Calculations on a surface Co atom (bonded to 6 Si, and to Cl and Ta of the adsorbate; 0.5 Å below the adsorbate-free surface's top heavy atom) beside reacted TaCl5 (split into Cl3Ta (on Co and Si), Cl (on Si) and Cl (on Co and Si)) on Si-terminated bare CoSi<sub>2</sub>(111) surface (outermost trilayer Si-Co-Si) (surface concentration Γ = 0.91 nm⁻²) with PBEsol ΔSCF on r²SCAN+rVV10 geometries (remark: its lab check passed, but had no case like this; its calibration, in a metal, may not carry over; other products may be lower) yield an E<sub>B</sub>(Co 2p3/2) (E<sub>F</sub> = 0, calibrated to one experimental line) of 778.33 eV. Calculations on a Ga atom (bonded to 4 O; 3.17 Å from the defect) at an O vacancy holding two H (charge +2; as one H on metal and a hydroxyl; the missing O was bonded to 2 In and 1 Ga; nearest metals Ga at 1.8 Å, In at 2.3 Å, In at 2.4 Å, Ga at 3.2 Å and In at 3.4 Å) in low-density amorphous structure of InGaZnO<sub>4</sub> at 5.24 grams per cubic centimetre with r2SCAN (remark: such values missed their lab check; a learned potential made the glass; the sign means little, as η is near 1) yield a ⁷¹Ga QCC (C_Q) of 15.8 MHz and a quadrupole asymmetry parameter η of 0.95. With r²SCAN+rVV10//rev-vdW-DF2, we obtain for *SiClF<sub>2</sub> → *SiClF + *F on NiSi<sub>2</sub>(111) (Si-terminated) (remark: the same calculation in rev-vdW-DF2 missed its lab check) an E<sub>a</sub> from the adsorbed reactant of 1.10 eV. With HSE06, we obtain for Cl on Se's site in free-standing monolayer 2H-MoSe2 (remark: a charge is only barely stable; such values missed their lab check) a (0/1−) thermodynamic transition level above the valence band edge of 1.96 eV, a (0/1−) thermodynamic transition level below the conduction band edge of 0.02 eV and a charge-state transition energy E(0/-1) on the absolute vacuum scale of -3.77 eV. With r²SCAN ΔSCF, we obtain for Sn on Hf's site next to a vacancy of O in monoclinic HfO2 (P21/c) (charge 0, on the O site with 3 Hf at 2.04 to 2.14 Å, atom: O with 3 Hf at 2.14 to 2.24 Å and 1 Sn at 2.38 Å, 2.4 Å from the defect) (remark: such values missed their lab check) a ΔE<sub>B</sub>(O 1s) relative to the same site in the perfect lattice of -0.45 eV, a ΔE<sub>B</sub>(O 1s) relative to the perfect-crystal O site average of -0.21 eV, an initial-state O 1s binding-energy shift with respect to the corresponding site in the pristine crystal of -0.23 eV and a core-hole screening component of the oxygen 1s XPS chemical shift vs. the same crystallographic site in the defect-free crystal of -0.22 eV. Calculations on Ag (fcc) sigma-9 (221)[1-10] symmetric tilt boundary containing S (Ag substitutional site, 2.5 Å off the boundary plane, 1 solute/0.76 nm²) with r2SCAN (remark: this method missed its lab check) yield a dopant or impurity segregation energy, bulk Ag substitutional site as zero (negative if trapped) of -0.20 eV. Calculations on an In atom (bonded to 5 O; 2.62 Å from the defect) at an O vacancy (charge +2; the missing O was bonded to 3 In and 2 Zn; nearest metals Zn at 2.2 Å, In at 2.4 Å, In at 2.4 Å, Zn at 2.4 Å and In at 2.6 Å) in amorphous In-Zn oxide (In:Zn = 1:2) with LAK on r²SCAN geometries (remark: such values missed their lab check, which had only other elements; a learned potential made the glass) yield a quadrupole coupling constant C_Q of ¹¹⁵In of 211 MHz. With r2SCAN, we obtain for the asymmetric 55.9° tilt grain boundary about [110], (-1 1 11)/(-7 7 5) in bcc Mo (remark: not checked against measurements) an excess energy of the grain boundary per unit area of 2.1 J/m2. With r²SCAN ΔSCF, we obtain for the O atom (of those within 4 Å) whose 1s level changes most at interstitial H (charge -1) in amorphous indium gallium zinc oxide with an atomic ratio of In:Ga:Zn = 2:3:1 (remark: not checked against measurements; a learned potential made the glass; without the cell's charged background, about 0.2 eV higher per unit of positive charge; some sites include a lasting rearrangement of the glass; most sites probably have a lower form) an O 1s core-level shift (CLS) averaged over 8 sites and referenced to the mean O binding energy in the defect-free film of -0.48 eV, a ΔBE(O 1s) relative to the O mean in the defect-free film (min of 8 sites) of -1.21 eV and a ΔBE(O 1s) relative to the O mean in the defect-free film (max of 8 sites) of 0.20 eV. Calculations on the reaction RuO2(μ-O)2* + H2 → RuHO(OH)(μ-O)2* on amorphous Si3N4 with 4.3 NH2 and 4.3 NH per nm², carrying the product of RuO4 → RuO4* (with new covalent bonds) (1.16 nm² supercell, gas pressure 10 Pa) with transition-state theory on optB88-vdW//r²SCAN+rVV10 (remark: not checked against measurements; a spin crossing wasn't calculated; its edge-sharing tetrahedra may be unusually reactive; its electronic state is in doubt; one patch of a glass that a learned potential made; the precursor's own reaction is doubtful; the product can fall back, so it assumes a further step that takes 1 s; the slab has a lower form; with estimated vibrations) yield a log10 of the net rate per site in s⁻¹ at 150 °C, for this reaction in the absence of competing ones of -10.6, a log10 of the net rate per site in s⁻¹ at 250 °C, for this reaction in the absence of competing ones of -10.6, a log10 of the net rate per site in s⁻¹ at 350 °C, for this reaction in the absence of competing ones of -10.7 and a log10 of the net rate per site in s⁻¹ at 450 °C, for this reaction in the absence of competing ones of -10.7. With harmonic transition-state theory on rev-vdW-DF2, we obtain for the reaction MoO2(NH3)Br* → MoO2Br* + NH3* on Mo/N-terminated β-Mo2N(001) (remark: this method missed its lab check on barriers; the program warned about an electronic state) a lg(k<sub>rev</sub>/s⁻¹) at 300 °C, site-normalised, unit coverages of 5.6. With r2SCAN, we obtain for an O atom (bonded to 4 In; 2.99 Å from the defect) at an O vacancy holding one H (charge +1; as H on metal; the missing O was bonded to 3 In; nearest metals In at 2.0 Å, In at 2.1 Å, In at 2.5 Å, Ga at 3.2 Å and In at 3.5 Å) in amorphous In-Ga-O with In:Ga = 1:1 (remark: not checked against measurements; a learned potential made the glass; without the cell's charged background, about 0.2 eV higher per unit of positive charge; with the core hole its sign may differ) an initial-state oxygen 1s core-electron binding energy minus its mean value in the film without defects of 0.18 eV and an O 1s binding energy shift without final-state effects, relative to the same atom in the absence of the defect of 0.12 eV. Calculations on the gas-phase ligand exchange Nb((CH3)3CN)(N(CH3)2)3 + BH3 → NbH((CH3)3CN)(N(CH3)2)2 + BH2N(CH3)2 with transition-state theory with Eckart tunneling on PW6B95-D3(BJ)//ωB97X-D3(BJ) (remark: not checked against measurements; in ωB97M-V at 300 °C it's limited by collisions, so only an upper bound; overstated, as the saddle lies below the reactants; a second search found a slower path, over a saddle) yield a common logarithm of the high-pressure limiting rate coefficient in cm³ molecule⁻¹ s⁻¹ at 100 °C of -9.2, a common logarithm of the high-pressure limiting rate coefficient in cm³ molecule⁻¹ s⁻¹ at 200 °C of -9.2, a common logarithm of the high-pressure limiting rate coefficient in cm³ molecule⁻¹ s⁻¹ at 300 °C of -9.1 and a common logarithm of the high-pressure limiting rate coefficient in cm³ molecule⁻¹ s⁻¹ at 400 °C of -9.1. Calculations on Mg_Hf in the TiN(001)/m-HfO<sub>2</sub>(010)/TiN(001) stack (within the monoclinic HfO<sub>2</sub> layer, d = 3.2 Å from the electrode's outermost plane, interface 1, 7 O neighbours, 9.4×10¹³ cm^-2) with PBEsol (remark: one site in one model) yield a number of electrons donated to the metal gate by the defect, Bader partitioning of -0.81 and a Bader charge of the Mg atom of 1.75 e. With r2SCAN, we obtain for the (211) twin boundary in θ-CuAl2 (remark: not checked against measurements) an ideal work of separation of 2.20 J/m2. Calculations on an interstitial H atom (H<sub>i</sub>) in h-BN (at the measured lattice, charge 0, spin 1/2, about C3v symmetry, nucleus: N with 3 B at 1.45 Å, 3.26 Å from the atom with the most spin, mean of 3 alike) with r²SCAN on HSE06 geometries (remark: this charge is never the stable one; in a test radical the isotropic part was over 25% off the all-electron value) yield an a<sub>iso</sub>(¹⁴N) of 0.74 MHz and a dipolar hyperfine coupling T of ¹⁴N (A∥ = A<sub>iso</sub> + 2T) of 0.66 MHz. Calculations on gaseous CHI3 (name: triiodomethane) with ωB97M-V//ωB97X-D3(BJ) (remark: not checked against measurements) yield an ionization energy (adiabatic, cation rearranged) of 9.08 eV, a vertical first electron affinity of 0.83 eV, an EA_adiab of 1.49 eV and an E(neutral) − E(anion) at the anion's equilibrium geometry of 2.53 eV. Calculations on P21/c ZrO<sub>2</sub> with 3.12% of the cations replaced by Ca, charge-balanced by O vacancies at 1.56% site concentration (film constrained in plane to the (001) net of the polar phase, biaxially strained by 0%, own lowest-energy orientation, alloy modeled by one Zr<sub>31</sub>CaO<sub>63</sub> SQS) with r2SCAN (remark: not checked against measurements) yield an energy referenced to the polar Pca21 film of -37.5 meV per formula unit. With r2SCAN, we obtain for 4H-SiC (P63mc) with Ga on 2.08% of the C sites (1.0×10²¹ cm⁻³) (periodic array of neutral dopants, site beside 4 Si (hexagonal), at the undoped r2SCAN lattice, site symmetry 3m, no spin-orbit coupling) (remark: not checked against measurements; another form is close in energy, and other methods may prefer it) a dopant-induced CB edge shift (host-core reference) of 0.009 eV, a spectral weight retained by the conduction band edge of 96 %, a Ga contribution to the conduction band minimum of 2.5 % and an E<sub>c</sub>(minority spin) − E<sub>c</sub>(majority spin) of 0.010 eV. With r²SCAN + harmonic transition-state theory, we obtain for O diffusing interstitially in intermetallic IrAl (Pm-3m) (remark: not checked against measurements; the real crystal is probably full of vacancies, unlike this ideal one; most of the impurity would be trapped at vacancies, so a measured diffusivity would be lower) a log₁₀[D(100 °C)/(m² s⁻¹)] of -10.0, a log₁₀[D(400 °C)/(m² s⁻¹)] of -8.7, a log₁₀[D(800 °C)/(m² s⁻¹)] of -8.0, an activation energy for diffusion from the Arrhenius slope at 400 °C of 0.22 eV and a log₁₀ of the diffusivity prefactor in m²/s at 400 °C of -7.0. Calculations on O substituting for C (OC) in 4H-SiC (4H polytype, +2 charge state at the carbon h site) with r2SCAN yield an on-site spring constant k<sub>min</sub> of oxygen in the most compliant direction of 8.2 eV/Å², an intermediate principal value of the onsite force-constant tensor Φ<sub>ii</sub> of the oxygen atom of 8.5 eV/Å² and an on-site force constant of O along the stiffest direction of 8.5 eV/Å². Calculations on an In atom (bonded to 5 O; 2.47 Å from the defect) at an O vacancy holding two H (charge +2; as one H on metal and a hydroxyl; the missing O was bonded to 1 In and 3 Zn; nearest metals Zn at 1.7 Å, Zn at 2.2 Å, Zn at 2.2 Å, In at 2.5 Å and Zn at 3.0 Å) in amorphous In-Ga-Zn oxide (In:Ga:Zn = 2:1:3) with r2SCAN (remark: such values missed their lab check, which had only other elements; a learned potential made the glass) yield a quadrupole coupling constant C_Q of ¹¹⁵In of 389 MHz and a quadrupole asymmetry parameter η of 0.14. With r²SCAN-D4//ωB97X-D3(BJ), we obtain for the gas-phase reaction WCl5 + C6H5OH → W(OC6H5)Cl4 + HCl (second reactant: a molecular model of a phenolic hydroxyl; surface modeled: an oxidised carbon mask, or a resist) (remark: not checked against measurements; strong spin-orbit coupling is left out) an enthalpy of activation at 298 K (doublet pathway, from separated reactants) of -6.0 kJ mol⁻¹. Calculations on wurtzite AlN with 12.5% Mg and 12.5% Ti on the cation sublattice (zero stress, one Al<sub>36</sub>Mg<sub>6</sub>Ti<sub>6</sub>N<sub>48</sub> special quasirandom structure (SQS), single-domain) with HSE06 (remark: not checked against measurements) yield an elastic tensor component C<sub>11</sub> of 349 GPa, an elastic tensor component C<sub>12</sub> of 142 GPa, an elastic tensor component C<sub>13</sub> of 119 GPa, an elastic tensor component C<sub>33</sub> of 274 GPa and an elastic tensor component C<sub>44</sub> of 109 GPa.